1. Al$_{2}$O$_{3}$ (amorphous, 7.2 surface OH per nm²), O atom (bonded to C and Hf, and to Al of the surface) of intact adsorbed Hf(OiPr)4, adsorbate coverage of 0.45 per nm²: r2SCAN on r2SCAN+rVV10 geometries (remark: one small patch, and a learned potential made the glass; the surface is metastable, as it has a lower form) Bader effective charge of oxygen in the ground state -1.36 e, final-state Bader charge of O, including the core-hole charge -0.78 e, gain in QTAIM electron population of the adsorbate due to the core hole (exaggerates the charge transfer) 0.12
2. amorphous In-Zn oxide (In:Zn = 5:1), In atom (bonded to 6 O at 2.11 to 2.40 Å), defect-free, quenched sample 5: LAK on r2SCAN geometries (remark: such values missed their lab check, which had only other elements; a learned potential made the glass) QCC C_Q for In-115 217 MHz
3. Ga dangling bond with N_3 back-bonding and an added F, near the SiO$_{2}$-on-GaN(1$\bar{1}$00) interface, z = 0.6 Å into GaN, with z = 0 at interface 1: r2SCAN (remark: one site in one model; the site was built around H, so may be tight; a lower structure may be missing; not checked against measurements) passivation reaction energy relative to F$_{2}$ molecules, with the Fermi level at GaN midgap (negative if exothermic) -3.39 eV, ΔE$_{r}$ of passivation by HF releasing 1/2 H$_{2}$ (ΔE$_{r}$ < 0 exothermic), E$_{F}$ = midgap of GaN -0.57 eV
4. bare Rh(111) surface, ordered monolayer of the phosphonic acid C10H6F17O3P (R-PO(OH)2 → RPO3* + H2, R = 1H,1H,2H,2H-perfluorodecyl), 1-molecule cell, 2.3 molecules/nm²: BEEF-vdW on rev-vdW-DF2 geometries (remark: not checked against measurements) reaction energy per molecule relative to the uncoated surface and gas-phase molecules (negative = favorable) -1.14 eV, substrate work function before coating 5.36 eV
5. bulk MgF$_{2}$ crystal (space group P42/mnm), etch reaction MgF2(s) + 2 CH3CN(g) → MgF2(CH3CN)2(g): r2SCAN+rVV10 ΔE$_{rxn}$ per atom removed (overall reaction) 2.54 eV
6. NiF$_{2}$ (110), reaction Ni(PMe3)2* + 2 F* → Ni vacancy + NiF2(PMe3)2(g) at a top Ni atom (originally bonded to 5 F), 1.20 nm^2 surface supercell: ωB97M-V//r2SCAN+rVV10 (remark: not checked against measurements) energy required for desorption of the etch product 4.52 eV
7. gas-phase oxidative addition NbHCp2 + H2 → NbH3Cp2: ωB97X-D3(BJ) entropy change of the reaction at 298 K and 1 bar -144.1 J/(mol K), ZPE correction to ΔH$_{rxn}$ 21.7 kJ/mol
8. amorphous In-Zn oxide (In:Zn = 1:2), Zn atom (bonded to 4 O; 3.29 Å from the defect) at interstitial H (charge +1; as a hydroxyl; nearest metals Zn at 2.4 Å, Zn at 2.5 Å, In at 2.7 Å, In at 2.7 Å and Zn at 3.0 Å): HSE06 on r2SCAN geometries (remark: such values missed their lab check; a learned potential made the glass; the sign means little, as η is near 1) ⁶⁷Zn quadrupolar coupling constant C_Q -10.2 MHz